formula & symmetry & case & method & remark & net spin within the atom's Voronoi cell [electrons] \\
\hline
quartz (SiO$_{2}$) & P3$_{2}$21, No. 154 & S-for-O substitution paired with an interstitial H atom, charge 0, spin 1/2, about C1 symmetry, nucleus: Si with 3 O at 1.60 to 1.61 Å and 1 S at 2.09 Å, 2.64 Å from the atom with the most spin & r2SCAN on HSE06 geometries & this charge is never the stable one & 0.002 \\
monoclinic HfO$_{2}$ & P2$_{1}$/c, No. 14 & Ti-for-Hf substitution paired with an interstitial F atom, charge -2, spin 1/2, about C1 symmetry, nucleus: Ti with 7 O at 1.97 to 2.39 Å, part of the defect and with the most spin & r2SCAN on HSE06 geometries & - & 0.880 \\
rutile SnO$_{2}$ & P4$_{2}$/mnm, No. 136 & Ta-for-Sn substitution paired with a Zn-for-Sn substitution, charge 0, spin 1/2, about Cs symmetry, nucleus: Sn with 6 O at 2.01 to 2.08 Å, 4.7 Å from the atom with the most spin & DD-PBE0 on HSE06 geometries & - & 0.000 \\
monoclinic ZrO$_{2}$ & - & Ti-for-Zr substitution paired with an O monovacancy, charge -1, spin 1/2, on the O site with 3 Zr at a mean 2.09 Å, about C1 symmetry, nucleus: Zr with 6 O at 2.04 to 2.29 Å, 3.36 Å from the atom with the most spin & DD-PBE0 on HSE06 geometries & - & -0.054 \\